Calculated properties

the gas-phase dissociation PbCl → Pb + Cl by B2GP-PLYP-D3(BJ)//ωB97X-D3(BJ) (remark: not checked against measurements; an atom's spin-orbit lowering may be too small) → bond dissociation energy at 0 K 3.29 eV
gas-phase dissociation Ru(CO)4(SMe2) → Ru(CO)4 + Me2S by ωB97M-V//ωB97X-D3(BJ) (remark: not checked against measurements) → bond dissociation energy at 0 K 1.06 eV
the gas-phase dissociation SnH2Br → SnHBr + H by PBE0-D3(BJ)//ωB97X-D3(BJ) (remark: not checked against measurements) → bond dissociation energy at 0 K 1.58 eV
reaction CF2ClBr(g) → CFClBr(g) + F(g) by ωB97M-V//ωB97X-D3(BJ) (remark: not checked against measurements) → bond dissociation energy at 0 K 4.92 eV
gas-phase dissociation SiF4(PMe3) → SiF4 + PMe3 by B2GP-PLYP-D3(BJ)//ωB97X-D3(BJ) (remark: not checked against measurements) → bond dissociation energy at 0 K 0.18 eV
the gas-phase dissociation Zr(NEtMe)4 → Zr(NEtMe)3 + NEtMe by B2GP-PLYP-D3(BJ)//ωB97X-D3(BJ) (remark: not checked against measurements) → bond dissociation energy at 0 K 3.94 eV
the gas-phase dissociation HiPr-amd → (CH3)2CHNC(CH3)NH + iPr, parent molecule: N,N'-diisopropylacetamidine by PBE0-D3(BJ)//ωB97X-D3(BJ) (remark: not checked against measurements) → bond dissociation energy at 0 K 3.25 eV
gas-phase dissociation InH2(NHtBu) → InH(NHtBu) + H by r2SCAN-D4//ωB97X-D3(BJ) (remark: not checked against measurements) → bond dissociation energy at 0 K 2.92 eV
gas-phase dissociation BMe(NMe3) → B(NMe3) + CH3 by B2GP-PLYP-D3(BJ)//ωB97X-D3(BJ) (remark: not checked against measurements) → bond dissociation energy at 0 K 3.47 eV
gas-phase dissociation SbPhCl2 → SbCl2 + Ph by ωB97M-V//ωB97X-D3(BJ) (remark: not checked against measurements) → bond dissociation energy at 0 K 2.92 eV
dissociation of gaseous C2H5F into CH2F and CH3, parent molecule: fluoroethane by PBE0-D3(BJ)//ωB97X-D3(BJ) (remark: not checked against measurements) → bond dissociation energy at 0 K 3.83 eV
reaction MoCl2(CO)(g) → MoCl(CO)(g) + Cl(g) by r2SCAN-D4//ωB97X-D3(BJ) (remark: not checked against measurements; a ground state's spin is unsure) → bond dissociation energy at 0 K 3.60 eV
gas-phase dissociation SnH3(vinyl) → SnH2(vinyl) + H by r2SCAN-D4//ωB97X-D3(BJ) (remark: not checked against measurements) → bond dissociation energy at 0 K 3.05 eV
gas-phase dissociation iPrNH2 → iPr + NH2, parent molecule: isopropylamine by ωB97M-V//ωB97X-D3(BJ) (remark: not checked against measurements) → bond dissociation energy at 0 K 3.59 eV
gas-phase dissociation BCl3(thf) → BCl3 + THF, thf: tetrahydrofuran by B2GP-PLYP-D3(BJ)//ωB97X-D3(BJ) (remark: not checked against measurements) → bond dissociation energy at 0 K 0.77 eV
reaction InFCl(g) → InF(g) + Cl(g) by CCSD(T)//ωB97X-D3(BJ) (remark: not checked against measurements) → bond dissociation energy at 0 K 1.63 eV
the gas-phase dissociation SiH2(NHtBu)2 → SiH(NHtBu)2 + H by ωB97M-V//ωB97X-D3(BJ) (remark: not checked against measurements) → bond dissociation energy at 0 K 4.02 eV
gas-phase dissociation 4-NCC6H4NH2 → C7H5N2 (SMILES N#Cc1ccc([NH])cc1) + H, parent molecule: 4-aminobenzonitrile by r2SCAN-D4//ωB97X-D3(BJ) (remark: not checked against measurements) → bond dissociation energy at 0 K 3.81 eV
gas-phase dissociation TaF4(OiPr) → TaF4 + OiPr by r2SCAN-D4//ωB97X-D3(BJ) (remark: not checked against measurements) → bond dissociation energy at 0 K 4.64 eV
reaction OsH2(g) → OsH(g) + H(g) by ωB97M-V//ωB97X-D3(BJ) (remark: not checked against measurements) → bond dissociation energy at 0 K 2.72 eV
reaction GaI3(g) → GaI2(g) + I(g) by ωB97M-V//ωB97X-D3(BJ) (remark: not checked against measurements) → bond dissociation energy at 0 K 2.68 eV
reaction MgH(OH)(g) → Mg(OH)(g) + H(g) by ωB97M-V//ωB97X-D3(BJ) (remark: not checked against measurements) → bond dissociation energy at 0 K 3.08 eV
dissociation of gaseous HfF(NH2) into HfF and NH2 by B2GP-PLYP-D3(BJ)//ωB97X-D3(BJ) (remark: not checked against measurements; the spin-orbit correction may lower a closed shell slightly too much) → bond dissociation energy at 0 K 4.43 eV
reaction GeCl2(g) → GeCl(g) + Cl(g) by r2SCAN-D4//ωB97X-D3(BJ) (remark: not checked against measurements) → bond dissociation energy at 0 K 4.12 eV
reaction W(CF3)Cl5(g) → W(CF3)Cl4(g) + Cl(g) by PBE0-D3(BJ)//ωB97X-D3(BJ) (remark: not checked against measurements) → bond dissociation energy at 0 K 2.22 eV
dissociation of gaseous MoCl3(NH2) into MoCl3 and NH2 by r2SCAN-D4//ωB97X-D3(BJ) (remark: not checked against measurements) → bond dissociation energy at 0 K 3.12 eV
gas-phase dissociation NEtMe → NEt + CH3, parent molecule: ethylmethylaminyl radical by CCSD(T)//ωB97X-D3(BJ) (remark: not checked against measurements) → bond dissociation energy at 0 K 3.09 eV
reaction NbO2(g) → NbO(g) + O(g) by B2GP-PLYP-D3(BJ)//ωB97X-D3(BJ) (remark: not checked against measurements) → bond dissociation energy at 0 K 6.74 eV
reaction MoBr5(g) → MoBr4(g) + Br(g) by PBE0-D3(BJ)//ωB97X-D3(BJ) (remark: not checked against measurements) → bond dissociation energy at 0 K 1.26 eV
reaction ScHCl2(g) → ScHCl(g) + Cl(g) by CCSD(T)//ωB97X-D3(BJ) (remark: not checked against measurements) → bond dissociation energy at 0 K 5.34 eV
gas-phase dissociation (SiMe2OMe)2O → CH3Si(O)(CH3)OCH3 + SiMe2(OMe), parent molecule: 1,3-dimethoxytetramethyldisiloxane by B2GP-PLYP-D3(BJ)//ωB97X-D3(BJ) (remark: not checked against measurements) → bond dissociation energy at 0 K 6.10 eV
gas-phase dissociation SiMe3(nBu) → SiMe2(nBu) + CH3 by ωB97M-V//ωB97X-D3(BJ) (remark: not checked against measurements) → bond dissociation energy at 0 K 4.04 eV